We ran DFT-r2SCAN on MgIr₂O₆ (P4₂/mnm, #136) and found that its mean atoms-in-molecules (AIM) charge on Mg is 1.76 e, its mean atoms-in-molecules (AIM) charge on Ir is 2.08 e and its mean atoms-in-molecules (AIM) charge on O is -0.99 e. We ran r2SCAN+U on MgMn₂(PO₄)₂F₂ (P1, #1) and found that its mean atoms-in-molecules (AIM) charge on Mg is 1.79 e, its mean atoms-in-molecules (AIM) charge on Mn is 1.98 e, its mean atoms-in-molecules (AIM) charge on P is 3.88 e, its mean atoms-in-molecules (AIM) charge on O is -1.50 e and its mean atoms-in-molecules (AIM) charge on F is -0.76 e. We ran DFT-r2SCAN on La(SH)₂Br (P2₁/m, #11) and found that its mean atoms-in-molecules (AIM) charge on La is 2.01 e, its mean atoms-in-molecules (AIM) charge on H is -0.03 e, its mean atoms-in-molecules (AIM) charge on S is -0.62 e and its mean atoms-in-molecules (AIM) charge on Br is -0.71 e. We ran DFT-r2SCAN on NaLiMgCl₄ (Imma, #74) and found that its mean atoms-in-molecules (AIM) charge on Na is 0.87 e, its mean atoms-in-molecules (AIM) charge on Li is 0.91 e, its mean atoms-in-molecules (AIM) charge on Mg is 1.75 e and its mean atoms-in-molecules (AIM) charge on Cl is -0.88 e.